* gaseous SiBr3, name: tribromosilyl radical: B2GP-PLYP-D3(BJ)//ωB97X-D3(BJ) (remark: not checked against measurements) ionisation energy (vertical) 8.64 eV, E(neutral) − E(anion) with both at the neutral equilibrium geometry 2.08 eV, EA_adiab 3.04 eV, E(neutral) − E(anion) at the anion's equilibrium geometry 3.75 eV
* gaseous CoMe, name: methylcobalt: CCSD(T)//ωB97X-D3(BJ) (remark: not checked against measurements; spin-contaminated) ionisation energy (vertical) 7.51 eV, adiabatic IP 7.49 eV, E(neutral) − E(anion) with both at the neutral equilibrium geometry 0.63 eV
* gaseous BrF2, name: bromine difluoride: ωB97M-V//ωB97X-D3(BJ) (remark: not checked against measurements) ionisation energy (vertical) 12.07 eV, adiabatic IP 10.49 eV, E(neutral) − E(anion) with both at the neutral equilibrium geometry 3.62 eV, EA_adiab 4.51 eV, E(neutral) − E(anion) at the anion's equilibrium geometry 4.83 eV
* gaseous BMe2(OEt), name: ethoxydimethylborane: PBE0-D3(BJ)//ωB97X-D3(BJ) (remark: not checked against measurements) ionisation energy (vertical) 10.03 eV, adiabatic IP 9.27 eV
* gaseous PBr, name: phosphorus monobromide: B2GP-PLYP-D3(BJ)//ωB97X-D3(BJ) (remark: not checked against measurements) ionisation energy (vertical) 9.04 eV, adiabatic IP 8.94 eV, E(neutral) − E(anion) with both at the neutral equilibrium geometry 1.05 eV, EA_adiab 1.20 eV, E(neutral) − E(anion) at the anion's equilibrium geometry 1.29 eV
* gaseous Pt(CO)2, name: dicarbonylplatinum: CCSD(T)//ωB97X-D3(BJ) (remark: not checked against measurements) ionisation energy (vertical) 9.01 eV, E(neutral) − E(anion) with both at the neutral equilibrium geometry 0.64 eV, EA_adiab 0.85 eV, E(neutral) − E(anion) at the anion's equilibrium geometry 0.92 eV
* gaseous GaF2, name: gallium difluoride: ωB97M-V//ωB97X-D3(BJ) (remark: not checked against measurements) ionisation energy (vertical) 10.50 eV, adiabatic IP 9.26 eV, E(neutral) − E(anion) with both at the neutral equilibrium geometry 2.47 eV, EA_adiab 2.93 eV, E(neutral) − E(anion) at the anion's equilibrium geometry 3.34 eV
* gaseous Hf(OiPr), name: isopropoxohafnium: PBE0-D3(BJ)//ωB97X-D3(BJ) (remark: not checked against measurements) ionisation energy (vertical) 6.14 eV, adiabatic IP 5.96 eV
* gaseous SiHEt3, name: triethylsilane: CCSD(T)//ωB97X-D3(BJ) (remark: not checked against measurements) ionisation energy (vertical) 10.03 eV, adiabatic IP 9.04 eV
* gaseous MnI(CO)2, name: dicarbonyliodomanganese: PBE0-D3(BJ)//ωB97X-D3(BJ) (remark: not checked against measurements) ionisation energy (vertical) 7.56 eV, adiabatic IP 7.14 eV, EA_adiab 1.88 eV
* gaseous Co(MeCp)(CO), name: carbonyl(methylcyclopentadienyl)cobalt: B2GP-PLYP-D3(BJ)//ωB97X-D3(BJ) (remark: spin-contaminated) ionisation energy (vertical) 7.81 eV
* gaseous Mo(PhEt)(CO), name: carbonyl(ethylbenzene)molybdenum: PBE0-D3(BJ)//ωB97X-D3(BJ) (remark: not checked against measurements) ionisation energy (vertical) 6.37 eV, adiabatic IP 6.21 eV, E(neutral) − E(anion) with both at the neutral equilibrium geometry 0.52 eV, EA_adiab 0.77 eV, E(neutral) − E(anion) at the anion's equilibrium geometry 1.02 eV
* gaseous ScCl3(C2H4), name: trichloro(ethylene)scandium: CCSD(T)//ωB97X-D3(BJ) (remark: not checked against measurements) ionisation energy (vertical) 11.26 eV, adiabatic ionization energy (rearranged cation) 10.38 eV, E(neutral) − E(anion) with both at the neutral equilibrium geometry 0.90 eV, EA_adiab 1.84 eV, E(neutral) − E(anion) at the anion's equilibrium geometry 2.59 eV
* gaseous AlFCl, name: chlorofluoroaluminium: r2SCAN-D4//ωB97X-D3(BJ) (remark: not checked against measurements) ionisation energy (vertical) 9.25 eV, E(neutral) − E(anion) with both at the neutral equilibrium geometry 1.55 eV, EA_adiab 1.96 eV, E(neutral) − E(anion) at the anion's equilibrium geometry 2.40 eV
* gaseous MoMe5, name: pentamethylmolybdenum: B2GP-PLYP-D3(BJ)//ωB97X-D3(BJ) (remark: not checked against measurements) ionisation energy (vertical) 6.98 eV, adiabatic ionization energy (rearranged cation) 6.63 eV, EA_adiab 1.03 eV, E(neutral) − E(anion) at the anion's equilibrium geometry 2.20 eV
* gaseous In(CF3)3, name: tris(trifluoromethyl)indium: ωB97M-V//ωB97X-D3(BJ) (remark: not checked against measurements) ionisation energy (vertical) 11.16 eV, adiabatic IP 9.78 eV, E(neutral) − E(anion) with both at the neutral equilibrium geometry 1.39 eV, EA_adiab 2.44 eV, E(neutral) − E(anion) at the anion's equilibrium geometry 3.49 eV